Crystal; Space group; Case; Method; Remark; Substitutional energy [eV]
La4NS3Cl3; P63mc; As_N, 1 in 4; HSE06; doubtful: it includes the strain energy of another functional's geometry; 3.4
Hf2Ge (hafnium germanide); I4/mcm; Li_Ge, 1 in 8; r2SCAN+SOC; doubtful: it includes the strain energy of another functional's geometry; 3.0
Ba3MoO6 (barium molybdenum oxide); C2/m; Pb_Ba (6-fold site), 1 in 12; WC; doubtful: it includes the strain energy of another functional's geometry; 3.6
La2PdAl2; C2/m; Ni substituting for Al (4-fold site), 1 in 12; PET-OMat-S (machine-learned potential); -; 0.6
Hf2ZrNbS8 (hafnium zirconium niobium sulfide); P3m1; Br_S (site 1 of 8), 1 in 32; PBEsol; doubtful: it includes the strain energy of another functional's geometry; 0.1
monoclinic WO3; P21/c; Na_W (site 2 of 2), 1 in 8; r2SCAN; doubtful; 13.3
TiNbCSn; P-6m2; Pb substituting for Sn (next to 6 Nb and 6 Sn), 1 in 8; r2SCAN; -; 0.6
B2 TiRu; Pm-3m; Sn_Ti, 1 in 16; GAM; doubtful: it includes the strain energy of another functional's geometry; 0.2
NiAs-type SnCu; P63/mmc; Fe substituting for Cu, 1 in 16; r2SCAN; -; 0.5
LaPtGe2 (lanthanum platinum germanide); P21/m; Ga_Ge (3-fold site), 1 in 16; r2SCAN; -; 0.0
Sb6Se2Te7; P1; Bi_Sb (site 6 of 6), 1 in 12; MACE-MPA-0 (machine-learned potential); doubtful: it includes the strain energy of another functional's geometry; -0.3
L21 MnCo2Ge; -; Ni_Mn, 1 in 8; r2SCAN+rVV10; -; 0.8